{"formula": "Al2 Ga1 In3 N6", "sg": "Cm, monoclinic", "xc": "MACE-MPA-0 (machine-learned potential)", "energy of formation [eV per atom]": -0.45}
{"formula": "Ga2 Li1 Ru1", "sg": "Fm3̄m, cubic", "xc": "MACE-MPA-0 (machine-learned potential)", "energy of formation [eV per atom]": -0.35}